First-principles data

| Compound | Symmetry | Functional | Field gradient Vzz (Ca) [×10²¹ V/m²] | Field gradient's asymmetry (Ca) | Quadrupole coupling size (Ca) [MHz] | Highest NQR line (Ca) [MHz] |
|---|---|---|---|---|---|---|
| monoclinic CaTlNaO3 | P2_1/m | DFT-r2SCAN | 1.56 | 0.16 | 1.54 | 0.330 |